Computed values

the study of a defect (r2SCAN, against HSE06's band edges) run on Sc₂TiO₅ (space group Cmc2₁), Fᵢ finished: defect's formation energy in mid-gap, under the growth that favours it = 0.99 eV, mid-gap cost of interstitial F from its element = -2.13 eV
the study of a defect (r2SCAN+rVV10, against HSE06's band edges) run on ZnAl₆As₄Se₄ (space group F4̄3m), Be(Al) finished: defect's formation energy in mid-gap, under the growth that favours it = 0.37 eV
the study of a defect (r2SCAN, against HSE06's band edges) run on AgCu₂TaS₄ (space group P4̄2m), Hᵢ finished: defect's formation energy in mid-gap, under the growth that favours it = 2.22 eV
the study of a defect (r2SCAN+rVV10, against HSE06's band edges) run on MgCd₃Sb₈Si₂Br₁₆ (space group P3m1), Hᵢ finished: defect's formation energy in mid-gap, under the growth that favours it = 1.43 eV